Computed values

formula; space group; case; method; remark; defect formation energy [eV]
GeSi4C2; Cm; neutral Ge interstitial, 42-atom cell, from the pure elements; DFT-HSE06; doubtful: it includes the strain energy of another functional's geometry; 2.6
tetragonal GaRh₂Hf; #139; neutral Hf vacancy defect, 32-atom simulation cell, with respect to the elemental phases; PET-OMat-S (machine-learned potential); -; 3.3
Au8Ag3In2; Cmmm; neutral Ag-on-In antisite, 26-atom cell, from the pure elements; DFT-r2SCAN; -; 0.7
rhombohedral WTa₃; #166; neutral W vacancy defect, 32-atom supercell, W-rich conditions; PET-OMat-S (machine-learned potential); -; 3.5
orthorhombic InSc₃O₂; #59; neutral O vacancy defect, 24-atom simulation cell, with respect to the elemental phases; DFT-PBEsol; -; 6.1
cubic Ni₄PdSc; #216; neutral antisite Ni on the Pd sublattice, 24-atom simulation cell, with respect to the elemental phases; r2SCAN+rVV10; -; 0.9
monoclinic Ti₄La₃CaO₁₂; #6; neutral O vacancy defect (site 6 of 8), 40-atom simulation cell, with respect to the elemental phases; DFT-PBEsol; -; 6.1
rhombohedral AuRh₄Ti₃; #166; neutral antisite Au on the Rh sublattice (11-fold site), 32-atom simulation cell, with respect to the elemental phases; r2SCAN+SOC; doubtful: it includes the strain energy of another functional's geometry; 1.3
hexagonal AlCuY; #189; neutral Cu vacancy defect (next to 6 Al and 3 Y), 27-atom simulation cell, with respect to the elemental phases; DFT-PBEsol; -; 1.5
tetragonal Ga₃In₅Ba₂; #115; neutral native Ga interstitial, 30-atom simulation cell, with respect to the elemental phases; DFT-r2SCAN; -; 1.6
orthorhombic Al₂Ga₅As₃Sb₄; #44; neutral antisite As on the Sb sublattice (next to 1 Al and 3 Ga), 28-atom simulation cell, with respect to the elemental phases; DFT-HSE06; doubtful: it includes the strain energy of another functional's geometry; -0.5
tetragonal TaBa₂O₄; #139; neutral Ta vacancy defect, 35-atom simulation cell, with respect to the elemental phases; DFT-PBEsol; -; 0.1